Calculated properties

| Crystal | Symmetry | System | Method | Remark | Highest phonon wavenumber at q = 0 (without LO–TO splitting) [1/cm] |
|---|---|---|---|---|---|
| ScInN₂ | P4/mmm | uniaxial strain ε = +2.4% along [110] | PET-OMat-S (machine-learned potential) | without LO-TO splitting | 514 |